Calculated properties

With r2SCAN with HSE06 band edges, we obtain for the Au₅Sn/AlGaN₂ (0001) contact (remark: this method failed its lab check) an n-type Schottky barrier of 1.60 eV and a p-type Schottky barrier of 2.58 eV.
Calculations on AlN (101̄0) (P6₃mc) on RuO₂ (110) (P4₂/mnm) with r2SCAN+rVV10 (remark: an idealized interface; this method failed its lab check) yield a clamped-ion inverse interface capacitance of 0.5 m²/F and a ΔEOT in the optical (ion-clamped) limit of 0.2 angstrom.
Calculations on SrTiN₂ (001) (P4/nmm) with a PrCd (100) (Pm3̄m) overlayer with r2SCAN+rVV10 with HSE06 band edges (remark: this method failed a lab check: a barrier's change between two metals on one substrate; 4f levels left out) yield an n-type Schottky barrier of -0.17 eV and a p-type Schottky barrier of 2.09 eV.
Calculations on the Ge/AlP₁₋ₓSbₓ (x = 0.4375) heterojunction on Ge(110) with HSE06 with spin–orbit coupling (remark: this method failed a lab check: barrier for electrons) yield a conduction band offset ΔEc (positive if lower in Ge) of -0.298 eV.
Calculations on Ni₃P (100) (I4̄) on TaNi₂ (001) (I4/mmm) with r2SCAN+rVV10 yield a work of separation per unit area of 4.49 J m-2, a shortest nearest-neighbour distance across the interface of 2.14 angstrom and a contact potential Vc of -0.42 eV.
Calculations on As in place of Ge at the interface of GeO2 on Ge(001) (1.55×10¹⁴ per cm²) with hybrid DFT (HSE06) (remark: a nearly equal site gives another shift; energies inside the oxide are probably several eV too high; an idealized interface; this method failed its lab check) yield a relative energy E_rel on an interior Ge lattice site (main interface site taken as zero) of 0.07 eV, an energy at the substitutional site in the second Ge atomic layer relative to the main interface site of 0.00 eV and a substitutional impurity energy on the germanium site in the bulk region of GeO₂, referenced to the principal interface site of 2.24 eV.
Calculations on a Cu₂WS₄ (001) (I4̄2m)/BaO₂ (001) (I4/mmm) heterostructure with r2SCAN+rVV10 with HSE06 band edges yield a valence band offset ΔEv (positive if lower in BaO₂) of -0.91 eV and a conduction band offset ΔEc (positive if lower in BaO₂) of -2.46 eV.
Calculations on the ScB₂/β-Ga₂O₃ (001) contact with r2SCAN with HSE06 band edges (remark: this method failed its lab check) yield an n-type Schottky barrier of 0.04 eV and a p-type Schottky barrier of 4.14 eV.
Calculations on TiIr on ZnO(0001) with DFT (r2SCAN) yield a γ_int of -3.74 J m-2.
Calculations on the In₀.₃₇₅Ga₀.₆₂₅As₀.₃₁₂₅P₀.₆₈₇₅/GaAs heterojunction on GaAs(110) with HSE06 with spin–orbit coupling yield a conduction band offset ΔEc (positive if lower in In₀.₃₇₅Ga₀.₆₂₅As₀.₃₁₂₅P₀.₆₈₇₅) of -0.079 eV, a valence band offset ΔEv (positive if lower in GaAs) of -0.246 eV, a theoretical Eg(In₀.₃₇₅Ga₀.₆₂₅As₀.₃₁₂₅P₀.₆₈₇₅) of 1.629 eV and a theoretical Eg(GaAs) of 1.304 eV.
With r2SCAN+rVV10 with HSE06 band edges, we obtain for a BeO (101̄0) (P6₃mc)/RbSmS₂ (101̄4) (R3̄m) heterostructure (remark: 4f levels left out) a valence band offset ΔEv (positive if lower in RbSmS₂) of -2.44 eV and a conduction band offset ΔEc (positive if lower in RbSmS₂) of 4.07 eV.
Calculations on Na (110) on top of Ta₂C (011̄1) with r2SCAN+rVV10 yield an interface separation energy of 1.18 J m-2, an adhesion work (no more than twice the surface energy of the metal) of 0.53 J m-2, a Young's contact angle of 0 deg and an interface distance d_int of 2.67 angstrom.